{"compound": "monoclinic ScY3S6", "space_group": "P21/m", "method": "r2SCAN meta-GGA", "square root of the a-axis mean-square displacement of Y at 298 K [Å]": 0.087, "r.m.s. amplitude of vibration of yttrium parallel to the b axis at 298 K [Å]": 0.079, "rms thermal displacement of Y atoms parallel to c at 298 K [Å]": 0.088, "square root of the a-axis mean-square displacement of Sc at 298 K [Å]": 0.083, "r.m.s. amplitude of vibration of scandium parallel to the b axis at 298 K [Å]": 0.091, "rms thermal displacement of Sc atoms parallel to c at 298 K [Å]": 0.089}